When the (110) surface of Heusler ZrNi2Ga (Fm-3m) (4.3 Å film) is calculated with HSE06, the density of states within about 0.2 eV of the Fermi energy is 0.815 states/eV per atom.
We ran HSE06 on the (100) surface plane of Al2 B1 Ga1 N4 (I-4) (d_slab = 10.6 Å) (remark: doubtful: it includes the strain energy of another functional's geometry) and found that its surface energy σ is 5.15 J/m².
When As2 Ga1 In2 Sb1 (Pmm2) is calculated with HSE06 (remark: doubtful: the cell isn't fully relaxed), the calculated largest E_g near the Fermi energy is 0.241 eV and the calculated energy of the lowest unoccupied state relative to the highest occupied state is 0.241 eV.
We ran PBEsol on Al1 Mo1 Ru1 (I4mm) and found that its density of states within about 0.4 eV of the Fermi energy is 0.499 states/eV per atom.
We ran HSE06+D3(BJ) on Bi on the Te site (BiTe) (site 2 of 2) in Ga2 In1 Se2 Te1 (P3m1) (1-in-8 replacement) (remark: doubtful: a missing or small moment may come from starting with too little spin, or none) and found that its calculated largest E_g near the Fermi energy is 0.471 eV, its calculated energy of the lowest unoccupied state relative to the highest occupied state is 0.000 eV, its net spin magnetization integrated over the cell is 0.000 Bohr magnetons and its largest single-site spin moment (m_max) is 0.000 Bohr magnetons.
When N on the O site (N(O)) (next to 2 Nb and 1 V) in Nb1 O4 V1 (P2/c) (1-in-16 replacement) is calculated with r2SCAN+rVV10 (remark: doubtful), the calculated largest E_g near the Fermi energy is 1.403 eV.
When a sheet of ZrTi2Sn2Se10 is calculated with r2SCAN, the ionization potential is 5.91 eV.
When Si substituting for Sb in Ga4P3Sb (P1) (1 in 4) is calculated with HSE06 (remark: doubtful: the cell isn't fully relaxed), the calculated largest E_g near the Fermi energy is 0.808 eV and the calculated energy of the lowest unoccupied state relative to the highest occupied state is 0.000 eV.
When vanadium on the Au site (next to 9 Au and 3 Sn) in ζ′-Au5Sn (1-in-20 replacement) is calculated with PBEsol+DMFT, the largest screened d-shell local moment in the paramagnetic phase is 3.322 Bohr magnetons and the max. instantaneous d moment is 3.527 Bohr magnetons.
When Ga2 In1 Sb3 (C2221) is calculated with MACE-MPA-0 (machine-learned potential), the minimum optical phonon frequency ω_min at the Γ point (imaginary modes negative) is 31.03 1/cm.
We ran PBEsol on LaCrF6 (Fm-3m) (remark: doubtful) and found that its electron effective mass m* is 1.76 m₀.
We ran PBEsol on Al3 Co1 Ru2 (P4/mmm) and found that its bulk modulus is 209 GPa.
When neutral O in an interstitial position (O(i)) in As2 Ba3 P1 (P-62m) (relative to the pure elements, supercell of 36 atoms) is calculated with MS-B86bl (remark: doubtful: it includes the strain energy of another functional's geometry), the formation enthalpy is -3.02 eV.
We ran SCAN on Li on the Mg site (LiMg) (4-fold site) in Ag4 Mg6 Y1 (P-6m2) (1-in-18 replacement) and found that its density of states within about 0.4 eV of the Fermi energy is 0.402 states/eV per atom.
We ran PBEsol on Eu substituting for Sr in Sr2Ag4ZnSn3 (C222) (1 in 6) and found that its substitutional energy is -0.07 eV.
When Ta on the vanadium site (Ta(V)) (10-fold site) in Ni1 V1 (Pnma) (1-in-16 replacement) is calculated with HSEsol, the density of states within about 0.4 eV of the Fermi energy is 0.559 states/eV per atom.